HSE gives the B-H pair (B_Al–H_i) in wurtzite AlN (0 charge state, S = 1/2, symmetry close to Cs) (remark: this charge is never the stable one) a total aluminum spin population of 0.23 electrons, a total boron spin population of 0.49 electrons, a total hydrogen spin population of 0.03 electrons and a total nitrogen spin population of 0.25 electrons.
r2SCAN on HSE06 geometries predicts that the Hf-Mg pair (HfAl–MgAl) in alpha-Al2O3 (q = -1, S = 1/2, approximately C3 symmetry) has a total aluminum spin population of 0.04 electrons, a total hafnium spin population of 0.61 electrons, a total magnesium spin population of 0.01 electrons and a total oxygen spin population of 0.34 electrons.